{"compound": "MgRhF6", "space_group": "R-3", "method": "r2SCAN", "enthalpy of formation [eV atom⁻¹]": -2.51}
{"compound": "α-V2Sr2O7", "method": "r2SCAN", "enthalpy of formation [eV atom⁻¹]": -3.03}
{"compound": "sodium magnesium hydride Na3MgH5", "space_group": "P4/mbm", "method": "r2SCAN", "enthalpy of formation [eV atom⁻¹]": -0.28}
{"compound": "tetrarooseveltite (BiAsO4)", "method": "r2SCAN+rVV10", "enthalpy of formation [eV atom⁻¹]": -1.50, "measured": "BiAsO4 (phase not stated): formation enthalpy = -795.21 kJ/mol (298.15 K)"}
{"compound": "K2CuCl3", "space_group": "Cmcm", "method": "rev-vdW-DF2", "enthalpy of formation [eV atom⁻¹]": -1.59}
{"compound": "Zn4P6ON12", "space_group": "I-43m", "method": "r2SCAN", "enthalpy of formation [eV atom⁻¹]": -0.69}
{"compound": "Li5O2Cl", "space_group": "Imm2", "method": "r2SCAN", "enthalpy of formation [eV atom⁻¹]": -1.94}
{"compound": "bismuth zinc titanium oxide Bi2ZnTiO6", "space_group": "I4mm", "method": "r2SCAN+D4", "enthalpy of formation [eV atom⁻¹]": -2.00}